compound  case  method  remark  result
2H-stacked WSe2 (P63/mmc) in which chlorine substitutes for 2.08% of the selenium atoms (impurity density 6.7×10²⁰ cm⁻³)  bulk layered compound, periodic impurities in the neutral charge state, lattice vectors from r2SCAN+rVV10 before doping, SOC off  HSE06 on r2SCAN+rVV10 geometries  not checked against measurements  Fermi level above the conduction band edge (undoped host with as many electrons in rigid bands) 0.170 eV; density of states at the Fermi level (undoped host with as many electrons in rigid bands) 6.3e+21 per eV per cm³
cubic SrTiO3 (Pm-3m) with F/(F+O) = 2.08% (1.0×10²¹ cm⁻³)  periodically doped with neutral impurities, r2SCAN cell parameters from before doping, excluding SOC  LAK on r2SCAN geometries  not checked against measurements; forms that distort the whole host were lower  Fermi level above the conduction band edge (undoped host with as many electrons in rigid bands) 0.147 eV; density of states at the Fermi level (undoped host with as many electrons in rigid bands) 1.3e+22 per eV per cm³
MgZnO2 (Pmc21) with Nb on 12.5% of the Mg sites (2.6×10²¹ cm⁻³)  ordered alloy, periodic array of neutral dopants, at the undoped r2SCAN lattice, no spin-orbit coupling  r²SCAN  not checked against measurements  Fermi level above the conduction band edge (undoped host with as many electrons in jellium) 1.576 eV
cubic SrTiO3 (Pm-3m) with Ce/(Ce+Sr) = 6.25% (1.0×10²¹ cm⁻³)  periodically doped with neutral impurities, r2SCAN cell parameters from before doping, excluding SOC  LAK on r2SCAN geometries  not checked against measurements; forms that distort the whole host were lower  Fermi level above the conduction band edge (undoped host with as many electrons in rigid bands) 0.147 eV; density of states at the Fermi level (undoped host with as many electrons in rigid bands) 1.3e+22 per eV per cm³